{"formula": "beta-Ga2O3", "sg": "C2/m", "case": "Re on Ga's site, charge +1, spin 3/2, on the Ga site with 6 O at a mean 2.00 Å, about Cs symmetry, nucleus: Ga with 4 O at 1.82 to 1.89 Å, 3.37 Å from the atom with the most spin", "xc": "DD-PBE0 on HSE06 geometries", "e²qQ/h for ⁶⁹Ga [MHz]": 20.2, "N↑ − N↓ in the atom's Voronoi cell [electrons]": 0.005}
{"formula": "wurtzite gallium(III) nitride", "sg": "P63mc, No. 186", "case": "Mn_Ga-F_i complex, charge +1, spin 1, about Cs symmetry, nucleus: Ga with 4 N at 1.93 to 2.01 Å, 3.24 Å from the atom with the most spin, mean of 2 alike", "xc": "HSE06", "remark": "may be spin-contaminated", "e²qQ/h for ⁶⁹Ga [MHz]": 17.9, "asymmetry parameter of the electric-field-gradient (EFG) tensor": 0.17, "N↑ − N↓ in the atom's Voronoi cell [electrons]": 0.008, "s-orbital spin population in the atom's PAW sphere [electrons]": 0.003, "p-orbital spin population in the atom's PAW sphere [electrons]": 0.005}